La2TiPt4Ga3 (P-4m2) was studied in r2SCAN, where its mass per unit volume equals 11.1 g/cc.